{"compound": "gaseous La(NH2)3", "system": "name: triamidolanthanum", "method": "ωB97M-V//ωB97X-D3(BJ)", "La 6s weight in the excess-electron MO of the relaxed anion [%]": 45, "La 5d weight in the excess-electron MO of the relaxed anion [%]": 13, "excess-electron MO fraction outside the free atoms' occupied AO shells (optimized anion) [%]": 39, "r_rms (added-electron orbital, anion at its optimized geometry) [angstrom]": 3.7}
{"compound": "gaseous LaCl2(OiPr)", "system": "name: dichloro(isopropoxo)lanthanum", "method": "ωB97M-V//ωB97X-D3(BJ)", "La 6s weight in the excess-electron MO of the relaxed anion [%]": 46, "La 5d weight in the excess-electron MO of the relaxed anion [%]": 33, "excess-electron MO fraction outside the free atoms' occupied AO shells (optimized anion) [%]": 20, "r_rms (added-electron orbital, anion at its optimized geometry) [angstrom]": 2.6}
{"compound": "gaseous LaHEt2", "system": "name: diethylhydridolanthanum", "method": "ωB97M-V//ωB97X-D3(BJ)", "La 6s weight in the excess-electron MO of the relaxed anion [%]": 34, "La 5d weight in the excess-electron MO of the relaxed anion [%]": 30, "excess-electron MO fraction outside the free atoms' occupied AO shells (optimized anion) [%]": 30, "r_rms (added-electron orbital, anion at its optimized geometry) [angstrom]": 3.0}
{"compound": "gaseous LaH2(NH2)", "system": "name: amidodihydridolanthanum", "method": "ωB97M-V//ωB97X-D3(BJ)", "La 6s weight in the excess-electron MO of the relaxed anion [%]": 35, "La 5d weight in the excess-electron MO of the relaxed anion [%]": 28, "excess-electron MO fraction outside the free atoms' occupied AO shells (optimized anion) [%]": 33, "r_rms (added-electron orbital, anion at its optimized geometry) [angstrom]": 3.0}